According to r2SCAN+rVV10, Cs₆H₃Br₂Cl (C2/m) has an energy offset between the first and second valence bands of 0.00 eV.